DFT results

We ran r2SCAN on Br trapped at a vacancy of Co in CoSi (P213) (remark: not checked against measurements; the small cell strains the interstitial, raising its energy) and found that its log10 of the vacancy concentration per host atom required to trap 50% of the Br at 100 °C is -55.9, its log10 of the vacancy concentration per host atom required to trap 50% of the Br at 400 °C is -31.2 and its log10 of the vacancy concentration per host atom required to trap 50% of the Br at 800 °C is -19.7. We ran RPBE on rescaled r2SCAN geometries on the V_Al–Br complex in TiAlN₂ (No. 141) (remark: not checked against measurements; the small cell strains the interstitial, raising its energy; the lone vacancy reconstructs, with one Ti atom moved from its own site to a site of Al) and found that its log10 of the vacancy concentration per host atom required to trap 50% of the Br at 100 °C is -25.9, its log10 of the vacancy concentration per host atom required to trap 50% of the Br at 400 °C is -14.3 and its log10 of the vacancy concentration per host atom required to trap 50% of the Br at 800 °C is -8.9. We ran r2SCAN on the V_Si–Br complex in RuSi (No. 221) (remark: not checked against measurements; the small cell strains the interstitial, raising its energy) and found that its log10 of the vacancy concentration per host atom required to trap 50% of the Br at 100 °C is -78.2, its log10 of the vacancy concentration per host atom required to trap 50% of the Br at 400 °C is -43.2 and its log10 of the vacancy concentration per host atom required to trap 50% of the Br at 800 °C is -26.8. We ran r2SCAN on the V_Si–Br complex in Mo₃Si (No. 223) (remark: not checked against measurements; the small cell strains the interstitial, raising its energy) and found that its log10 of the vacancy concentration per host atom required to trap 50% of the Br at 100 °C is -111.8, its log10 of the vacancy concentration per host atom required to trap 50% of the Br at 400 °C is -62.4 and its log10 of the vacancy concentration per host atom required to trap 50% of the Br at 800 °C is -39.4. We ran RPBE on rescaled r2SCAN geometries on the bound vacancy–bromine pair in Cu (No. 225) (remark: not checked against measurements; the small cell strains the interstitial, raising its energy) and found that its log10 of the vacancy concentration per host atom required to trap 50% of the Br at 100 °C is -51.2, its log10 of the vacancy concentration per host atom required to trap 50% of the Br at 400 °C is -27.9 and its log10 of the vacancy concentration per host atom required to trap 50% of the Br at 800 °C is -17.2.